DFT results

| Formula | System | Theory | Remark | Ionization energy (IE) from the bulk VBM to the higher of the two faces' vacuum levels [eV] | Bulk-referenced ionization potential on the side with the lower vacuum level [eV] |
|---|---|---|---|---|---|
| freestanding (-111)-oriented monoclinic HfO₂ (P21/c) thin film with a thickness of 5 cation layers | with 1 HF taken up on each face per 44 Å² cell | r2SCAN+rVV10 | the same calculation in HSE06 missed its lab check; sensitive to the arrangement of H; the k-mesh can miss a band edge | 7.59 | 6.87 |